Relaxed structures from a DFT study of O on As's site next to a vacancy of Al in AlAs (F-43m)

They can include metastable forms and reference structures, such as a clean host or a free molecule. Learned potentials proposed many of the starting structures, and made any amorphous part.

A periodic cell (Al127As127O, charge -1, net moment 1 μB), relaxed in r2SCAN:
255
Lattice="-11.3574 11.3574 11.3574 11.3574 -11.3574 11.3574 11.3574 11.3574 -11.3574" pbc="T T T"
As 10.054 12.647 -9.926
Al 8.58 11.298 -8.433
As 10.028 9.771 -7.275
As 7.089 7.108 -7.074
Al 14.081 8.436 -5.799
Al 11.274 11.242 -5.799
Al 5.676 5.686 -5.677
Al 17.024 5.677 -5.676
Al 8.58 8.578 -5.746
Al 5.692 11.367 -5.676
Al 8.516 14.186 -5.676
Al 5.67 17.041 -5.663
As 7.104 4.265 -4.264
As 9.939 7.1 -4.291
As 15.585 7.116 -4.304
As 7.108 9.933 -4.273
As 12.758 9.919 -4.317
As 9.955 12.746 -4.304
As 4.259 12.789 -4.252
Al 8.536 5.697 -2.862
Al 14.202 5.68 -2.862
Al 11.354 8.515 -2.876
Al 8.519 11.363 -2.862
Al 17.056 2.83 -2.827
Al 5.69 2.851 -2.848
Al 11.366 2.85 -2.849
Al 5.689 8.527 -2.849
Al 2.84 11.363 -2.837
Al 5.669 14.217 -2.827
Al 2.826 17.12 -2.748
As 1.452 1.4 -1.389
As 7.118 1.435 -1.431
As 12.778 1.423 -1.421
As 18.478 1.405 -1.397
As 4.274 4.28 -1.431
As 9.941 4.268 -1.427
As 15.624 4.258 -1.425
As 1.415 7.104 -1.417
As 7.106 7.103 -1.427
As 12.778 7.1 -1.435
As 4.262 9.939 -1.421
As 9.939 9.94 -1.435
As 1.42 12.78 -1.415
As 7.097 12.785 -1.425
As 4.244 15.639 -1.397
As 1.43 18.594 -1.278
Al 5.7 0.026 -0.017
Al 11.362 0.002 0.002
Al 17.042 -0.007 0.019
Al 14.2 2.843 -0.003
Al 2.864 2.862 -0.017
Al 8.53 2.851 -0.002
Al 0.005 5.677 0.008
Al 5.69 5.691 -0.002
Al 11.363 5.685 -0.01
Al 2.84 8.523 0.002
Al 8.524 8.524 -0.01
Al 14.2 8.509 -0.012
Al 5.682 11.361 -0.002
Al 11.348 11.361 -0.012
Al 2.832 14.204 0.019
Al 0.024 17.073 0.069
Al 0.346 -0.152 0.184
O 1.779 -1.06 1.069
As 7.093 -1.415 1.419
As 12.78 -1.42 1.424
As 18.46 -1.397 1.447
As 4.237 1.399 1.393
As 9.942 1.424 1.423
As 15.615 1.427 1.423
As 7.087 4.248 1.421
As 1.424 4.254 1.419
As 12.777 4.264 1.419
As 4.263 7.103 1.423
As 9.933 7.095 1.417
As 1.419 9.942 1.424
As 7.103 9.938 1.419
As 12.773 9.934 1.411
As -1.42 12.776 1.42
As 4.266 12.776 1.423
As 1.441 15.621 1.447
As 4.128 18.572 1.431
As -1.447 18.429 1.473
Al 2.676 -0.163 2.505
Al 5.648 -2.835 2.834
Al 11.357 -2.842 2.843
Al 17.046 -2.841 2.842
Al 8.516 0 2.835
Al 14.199 0.01 2.85
Al 0.004 2.809 2.834
Al 5.656 2.817 2.834
Al 11.36 2.846 2.845
Al 17.043 2.839 2.846
Al -2.836 5.666 2.842
Al 2.838 5.677 2.835
Al 8.513 5.674 2.841
Al 14.198 5.682 2.84
Al -0.003 8.519 2.843
Al 5.685 8.521 2.845
Al 11.354 8.516 2.837
Al 2.848 11.36 2.85
Al 8.521 11.359 2.84
Al -0.002 14.207 2.842
Al 5.678 14.205 2.846
Al -2.847 17.029 2.895
Al 2.779 17.099 2.925
As 4.119 -1.431 4.131
As 1.408 1.28 4.131
As 1.252 18.547 4.083
As 18.461 1.424 4.249
As 4.263 15.623 4.249
As 7.083 -4.253 4.253
As 12.776 -4.265 4.265
As 9.937 -1.417 4.262
As 15.62 -1.413 4.262
As 7.081 1.408 4.253
As 12.781 1.44 4.278
As -1.414 4.244 4.253
As 4.247 4.242 4.253
As 9.935 4.26 4.269
As 15.615 4.268 4.264
As -4.262 7.093 4.262
As 1.422 7.099 4.262
As 7.099 7.096 4.269
As 12.775 7.1 4.262
As -1.426 9.937 4.265
As 4.279 9.942 4.278
As 9.939 9.936 4.262
As -4.258 12.774 4.258
As 1.426 12.781 4.262
As 7.106 12.776 4.264
As -1.411 15.608 4.284
Al 5.585 -0.026 5.59
Al 2.813 2.746 5.59
Al 0.059 17.099 5.611
Al 11.354 -5.686 5.688
Al 8.504 -2.839 5.673
Al 14.199 -2.833 5.677
Al 11.356 0.009 5.683
Al 8.505 2.834 5.679
Al 14.195 2.872 5.711
Al 0 5.665 5.673
Al 5.673 5.666 5.679
Al 11.357 5.685 5.695
Al -2.848 8.515 5.688
Al 2.848 8.518 5.683
Al 8.524 8.519 5.695
Al -5.676 11.354 5.674
Al 0.005 11.36 5.677
Al 5.711 11.356 5.711
Al -2.833 14.195 5.68
Al 2.849 14.211 5.682
Al 8.523 14.189 5.694
As 7.047 -1.412 7.048
As 1.427 4.208 7.048
As 7.101 -7.1 7.102
As 12.774 -7.112 7.116
As 9.93 -4.261 7.1
As 15.612 -4.253 7.1
As 12.775 -1.416 7.1
As 4.238 1.399 7.071
As 9.934 1.43 7.105
As -4.261 4.263 7.102
As 7.1 4.261 7.107
As -7.11 7.111 7.119
As -1.422 7.091 7.1
As 4.269 7.095 7.105
As 9.946 7.107 7.12
As -4.274 9.935 7.116
As 1.423 9.937 7.1
As -7.086 12.79 7.085
As -1.415 12.773 7.1
As 4.27 12.778 7.106
As 1.414 15.627 7.084
As 12.784 4.311 7.154
As 7.15 9.945 7.154
Al 8.521 -5.69 8.527
Al 14.194 -5.669 8.516
Al 5.654 -2.848 8.487
Al 11.351 -2.837 8.516
Al 2.807 -0.031 8.476
Al 8.486 -0.002 8.489
Al -0.01 2.815 8.487
Al 5.664 2.825 8.497
Al 11.357 2.856 8.536
Al 2.837 5.647 8.489
Al -2.852 5.682 8.527
Al 8.524 5.685 8.539
Al 0.002 8.512 8.516
Al 5.695 8.518 8.536
Al -8.496 11.38 8.509
Al -2.83 11.355 8.516
Al 2.845 11.359 8.52
Al 11.364 -8.541 8.55
Al -5.702 8.525 8.55
Al 11.362 8.523 8.557
Al 8.601 11.345 8.61
As 7.09 -4.259 9.924
As 4.25 -1.421 9.919
As 9.919 -1.415 9.921
As 1.418 1.411 9.919
As 7.093 1.425 9.93
As -1.42 4.252 9.924
As 4.263 4.255 9.93
As 1.424 7.08 9.921
As -1.415 9.933 9.941
As 4.262 9.938 9.942
As 9.946 -7.112 9.954
As 9.955 4.288 9.969
As -4.273 7.107 9.954
As 7.127 7.116 9.969
As -7.119 9.97 9.969
As 10.075 9.948 10.079
Al 8.511 -2.842 11.349
Al 5.671 -0.004 11.344
Al 2.835 2.832 11.344
Al -0.003 5.672 11.348
Al 8.602 -8.602 11.384
Al 5.706 -5.706 11.356
Al 11.349 0 11.352
Al 8.521 2.847 11.36
Al -2.867 2.867 11.356
Al 5.686 5.682 11.36
Al -5.763 5.764 11.384
Al -2.841 8.524 11.365
Al 2.839 8.51 11.352
Al 8.554 8.543 11.427
Al -8.67 8.865 11.542
As 7.143 -7.142 12.77
As 4.272 -4.273 12.768
As 9.933 -4.258 12.777
As 7.092 -1.421 12.771
As -1.434 1.433 12.768
As 4.255 1.416 12.771
As -4.303 4.304 12.77
As 1.418 4.254 12.771
As 7.098 4.259 12.785
As -1.419 7.094 12.777
As 4.258 7.099 12.777
Al 5.678 -2.846 14.194
Al 2.834 -0.005 14.192
Al 8.515 -0.001 14.192
Al -0.007 2.839 14.194
Al 5.674 2.835 14.198
Al -2.852 5.683 14.199
Al 2.838 5.677 14.192
As 4.256 -1.424 15.615
As 1.415 1.417 15.615
As -1.426 4.256 15.62
As 4.255 4.26 15.616
Al 2.833 -2.834 17.044
Al 0.005 -0.006 17.044
Al 2.835 2.843 17.031
As 1.423 -1.416 18.473
As -1.408 1.408 18.477

A periodic cell (Al127As127O, charge -2), relaxed in r2SCAN:
255
Lattice="-11.3574 11.3574 11.3574 11.3574 -11.3574 11.3574 11.3574 11.3574 -11.3574" pbc="T T T"
Al 11.366 8.548 -8.548
As 7.101 7.103 -7.103
As 12.775 7.114 -7.114
As 9.947 9.954 -7.118
Al 11.356 5.687 -5.686
Al 8.523 8.529 -5.694
Al 14.2 8.51 -5.669
Al 5.71 11.359 -5.711
As 7.077 4.254 -4.254
As 12.779 4.265 -4.265
As 9.93 7.1 -4.262
As 7.102 9.936 -4.262
As 12.774 9.937 -4.256
As 4.275 12.77 -4.275
As 4.251 7.084 -4.245
Al 5.636 2.835 -2.835
Al 11.359 2.843 -2.842
Al 17.071 2.84 -2.84
Al 8.5 5.673 -2.842
Al 14.206 5.676 -2.833
Al 5.668 8.504 -2.849
Al 11.352 8.515 -2.836
Al 8.518 11.354 -2.84
Al 5.681 14.193 -2.844
Al 2.834 17.042 -2.832
As 7.087 1.418 -1.417
As 12.783 1.423 -1.423
As 18.494 1.429 -1.429
As 4.117 4.142 -1.434
As 9.935 4.259 -1.421
As 15.627 4.259 -1.417
As 7.047 7.05 -1.414
As 12.778 7.099 -1.416
As 4.254 9.928 -1.421
As 9.921 9.922 -1.413
As 7.098 12.774 -1.418
As 4.259 15.613 -1.421
As 1.421 18.467 -1.417
O 1.77 1.069 -1.068
Al 0.327 0.18 -0.179
Al 2.659 2.512 -0.179
Al 5.689 -0.02 0.02
Al 11.364 0.002 -0.001
Al 17.066 0.03 -0.03
Al 8.512 2.832 -0.005
Al 14.206 2.85 0.005
Al 5.582 5.59 -0.028
Al 11.356 5.678 0.004
Al 2.809 8.488 -0.029
Al 8.485 8.487 -0.002
Al 5.673 11.347 -0.001
Al 11.346 11.353 0.01
Al 2.837 14.19 -0.001
Al 8.52 14.19 0.01
Al 0.006 17.042 -0.005
As 1.404 4.142 1.278
As 1.443 -1.387 1.387
As 7.113 -1.432 1.432
As 12.778 -1.42 1.42
As 18.481 -1.397 1.398
As 4.226 1.395 1.387
As 9.94 1.422 1.421
As 15.625 1.421 1.416
As 7.078 4.249 1.404
As 12.783 4.275 1.436
As -1.407 7.084 1.412
As 4.236 7.072 1.398
As 9.934 7.094 1.422
As 1.418 9.928 1.416
As 7.091 9.927 1.421
As -1.437 12.77 1.436
As 4.259 12.775 1.42
As 9.937 12.775 1.431
As 1.417 15.613 1.421
As 4.271 18.441 1.432
Al 19.963 0.029 2.743
Al 2.81 5.59 2.743
Al 17.059 -2.823 2.823
Al 8.527 -0.004 2.848
Al 14.206 0.001 2.834
Al 0.004 2.835 2.798
Al 5.648 2.831 2.809
Al 11.36 2.844 2.843
Al 17.049 2.85 2.829
Al 8.502 5.673 2.829
Al -0.011 8.504 2.829
Al 5.662 8.494 2.823
Al 2.837 11.347 2.834
Al -0.005 14.193 2.843
Al 2.843 17.026 2.848
Al 5.694 -2.855 2.855
Al 11.368 -2.85 2.851
Al 2.858 -0.02 2.851
Al 14.194 5.711 2.871
Al 11.347 8.528 2.853
Al -2.872 11.359 2.871
Al 8.514 11.35 2.857
Al 5.689 14.185 2.851
As 1.421 1.418 4.248
As 7.082 1.421 4.243
As 18.503 1.414 4.209
As 4.242 4.249 4.239
As -1.415 4.254 4.239
As 1.424 7.05 4.209
As 7.108 -4.269 4.27
As 12.769 -4.271 4.272
As 4.271 -1.432 4.274
As 9.94 -1.427 4.265
As 15.627 -1.421 4.252
As 12.78 1.418 4.259
As 9.934 4.266 4.258
As 15.618 4.262 4.263
As -4.264 7.103 4.263
As 7.093 7.095 4.255
As 12.782 7.149 4.308
As -1.424 9.936 4.263
As 4.259 9.927 4.253
As 9.951 9.945 4.274
As 1.42 12.774 4.259
As 7.11 12.784 4.272
As -1.427 15.619 4.258
As 4.265 15.614 4.265
Al 2.837 8.487 5.647
Al 5.704 -5.7 5.701
Al 17.019 -5.674 5.674
Al 8.539 -2.866 5.701
Al 14.203 -2.857 5.675
Al 0.006 0.005 5.673
Al 5.687 -0.004 5.689
Al 11.363 -0.01 5.682
Al -2.834 2.842 5.662
Al 2.834 2.832 5.673
Al 8.51 2.84 5.671
Al 14.2 2.84 5.679
Al -0.003 5.673 5.662
Al 5.668 5.673 5.663
Al 11.354 5.696 5.685
Al -2.856 8.529 5.684
Al 8.513 8.534 5.674
Al -0.002 11.354 5.679
Al 5.695 11.35 5.675
Al -2.857 14.199 5.685
Al 2.848 14.19 5.682
Al 11.426 -5.755 5.756
As 7.127 -7.103 7.103
As 4.265 -4.265 7.101
As 9.942 -4.289 7.103
As 7.104 -1.427 7.101
As 12.779 -1.431 7.098
As -1.42 1.421 7.097
As 4.259 1.422 7.102
As 9.931 1.417 7.093
As -4.261 4.262 7.091
As 1.418 4.259 7.097
As 7.096 4.266 7.096
As 12.775 4.261 7.098
As -1.423 7.1 7.091
As 4.261 7.094 7.095
As 9.942 7.119 7.104
As 1.426 9.922 7.082
As 7.112 9.945 7.112
As -4.28 9.954 7.108
As -1.422 12.779 7.098
As 4.27 12.775 7.098
As 12.632 -7.232 7.232
Al 14.103 -5.759 8.423
Al 8.598 11.451 8.423
Al 5.689 -2.85 8.53
Al 11.356 -2.875 8.517
Al 2.837 0.002 8.525
Al 8.52 -0.01 8.525
Al 14.201 -0.01 8.507
Al -0.004 2.843 8.521
Al 5.681 2.844 8.522
Al 11.354 2.837 8.515
Al -2.848 5.687 8.517
Al 2.842 5.678 8.517
Al 8.523 5.696 8.516
Al -5.71 8.549 8.527
Al 0.003 8.515 8.513
Al 5.692 8.528 8.508
Al 11.361 8.56 8.523
Al -2.845 11.362 8.525
Al 2.849 11.353 8.507
Al 8.594 -5.755 8.588
Al -8.699 11.538 8.846
As 10.07 -7.232 9.794
As 7.11 -4.271 9.93
As 12.767 -4.298 9.928
As 4.259 -1.42 9.94
As 9.937 -1.431 9.94
As 1.416 1.423 9.945
As 7.098 1.418 9.941
As 12.773 1.413 9.935
As -1.426 4.265 9.941
As 4.275 4.275 9.945
As 9.937 4.261 9.936
As -4.276 7.114 9.937
As 1.422 7.099 9.939
As 7.146 7.149 9.943
As -1.417 9.937 9.936
As 4.268 9.942 9.937
As 10.054 10.08 9.923
As -7.132 9.971 9.962
Al 8.598 -8.423 11.264
Al 11.262 -5.759 11.264
Al 8.606 8.614 11.329
Al 5.696 -5.675 11.365
Al 8.514 -2.857 11.365
Al 2.838 -2.834 11.368
Al 5.673 0.001 11.368
Al 11.346 -0.01 11.362
Al 8.518 2.84 11.361
Al 2.843 2.85 11.368
Al -5.671 5.669 11.362
Al 0.006 5.676 11.367
Al 5.71 5.711 11.356
Al -8.499 8.507 11.377
Al -2.83 8.51 11.362
Al 2.849 8.523 11.356
As 10.054 -9.923 12.635
As 7.112 -7.112 12.769
As 4.259 -4.252 12.788
As 1.418 -1.416 12.787
As 7.091 -1.421 12.788
As 4.254 1.421 12.787
As -4.253 4.256 12.784
As 1.421 4.259 12.788
As 7.102 4.262 12.779
As -1.418 7.092 12.784
As 4.269 7.105 12.778
As 9.947 7.118 12.761
Al 8.513 -5.674 14.181
Al 5.662 -2.823 14.221
Al 2.809 0.03 14.227
Al -0.001 2.84 14.233
Al 5.668 2.85 14.211
Al -2.818 5.657 14.223
Al 2.846 5.682 14.214
Al 8.523 5.695 14.186
As 4.236 -1.397 15.643
As 4.251 4.246 15.631
As -1.416 4.254 15.646
As 1.409 1.429 15.656
As 7.047 1.414 15.665
Al 5.668 -5.663 17.042
Al 2.81 -2.743 17.125
Al 5.582 0.029 17.125
Al -0.096 0.093 17.116
Al -2.763 2.77 17.113
Al 2.745 2.934 17.116
As 4.242 -4.239 18.466
As 1.404 -1.278 18.573
As 4.116 1.435 18.573
As -1.287 1.564 18.589
